According to r2SCAN, TaAl2 (Cmcm) (remark: doubtful) has a Drude plasma energy (mean over directions) of 4.448 eV and a resistivity times mean free path, ρλ (mean over directions) of 17.34 10⁻¹⁶ Ω m².

According to HSE06, Sc2RuZn2 (I4/mmm) has a calculated band gap of 0.0 eV.